Simulation summary

Ce₃Pa₁₇ (P4/mmm) / r2SCAN / formation energy from the elements 0.0 eV per atom
Pt₃Ga₂Al₄ (P4/mbm) / r2SCAN / formation energy from the elements -0.8 eV per atom
Tb₃Ni₄Cd₂ (Immm) / r2SCAN / formation energy from the elements -0.4 eV per atom
Ba₃Tb₈CdPd₄O₂₀ (I4) / r2SCAN / formation energy from the elements -2.8 eV per atom
RbYSe₂ (R3̄m) / r2SCAN+rVV10 / formation energy from the elements -2.0 eV per atom
Nb₃GeN (Cmcm) / r2SCAN / formation energy from the elements -0.8 eV per atom
La₂Au (Pnma) / r2SCAN / formation energy from the elements -0.6 eV per atom
DyCuS2 (Pnma) / r2SCAN / formation energy from the elements -1.6 eV per atom
PbPtS₃ (Pnma) / r2SCAN / formation energy from the elements -0.5 eV per atom
ZrTiO2 (P31m) / r2SCAN / formation energy from the elements -2.8 eV per atom
Na4MgHgF8 (P2/m) / r2SCAN+rVV10 / formation energy from the elements -2.9 eV per atom
Na3YIBr5 (Fdd2) / r2SCAN+rVV10 / formation energy from the elements -1.9 eV per atom